ordinary near-interface O atom in the a-SiO2/β-Ga2O3(-201) system, 1.0 Å into the β-Ga2O3 from interface 1, total charge +1, reaction: O-H → H on another O, sought towards the channel's middle by HISS + transition-state theory with a kT/h prefactor (remark: one path at one site in one model; not checked against measurements) -> log10 of the zero-point-corrected forward rate per second (at 125 °C) -11.8, log10 of the zero-point-corrected forward rate per second (at 400 °C) -1.5, log10 of the zero-point-corrected reverse rate per second (at 125 °C) -11.4, log10 of the zero-point-corrected reverse rate per second (at 400 °C) -1.2
structural model 2 of the Si(001)/SiO2 interface, Si dangling bond (backed by three Si, a model of the Pb1 centre) near the interface, 1.1 Å into the Si from interface 2, total charge 0, reaction: Si• + HF → Si-F + H by r2SCAN+rVV10 + transition-state theory with a kT/h prefactor (remark: one path at one site in one model; the released atom ends up bonded, not free; an end point may not be fully relaxed; not checked against measurements) -> log10 of the zero-point-corrected forward rate per second (at 125 °C) -1.0, log10 of the zero-point-corrected forward rate per second (at 400 °C) 4.9
a Si dangling bond (backed by two Si and one O) near the interface of HfO2 on Si(001), 0.4 Å into the Si from interface 1, the upper (001) face of Si against HfO2, total charge 0, reaction: Si-H + NH3 → Si-NH2 + H2 by RPBE + transition-state theory with a kT/h prefactor (remark: one path at one site in one model; not checked against measurements) -> log10 of the zero-point-corrected forward rate per second (at 125 °C) -2.5, log10 of the zero-point-corrected forward rate per second (at 400 °C) 4.0
a Si dangling bond (backed by three C) near the interface of SiO2 on the polar faces of 4H-SiC (model 3), 0.6 Å into the 4H-SiC from interface 1, the Si face, (0001), of 4H-SiC against SiO2, total charge -1, reaction: Si-H + H in a bond of the channel → bare Si + H2 by HISS + transition-state theory with a kT/h prefactor (remark: one path at one site in one model; the bonds that change differ from those named; the same calculation in HSE06 missed its lab check) -> log10 of the zero-point-corrected forward rate per second (at 125 °C) -8.5, log10 of the zero-point-corrected forward rate per second (at 400 °C) 0.5, log10 of the zero-point-corrected reverse rate per second (at 125 °C) -0.4, log10 of the zero-point-corrected reverse rate per second (at 400 °C) 5.2
a Si dangling bond (backed by three O) near the interface of SiO2 on Si0.5Ge0.5(001) strained to Si, 3.6 Å into the amorphous SiO2 from interface 2, total charge 0, reaction: Si-F + H2O → Si-OH + HF by HISS + transition-state theory with a kT/h prefactor (remark: one path at one site in one model; not checked against measurements) -> log10 of the zero-point-corrected forward rate per second (at 125 °C) -3.0, log10 of the zero-point-corrected forward rate per second (at 400 °C) 3.7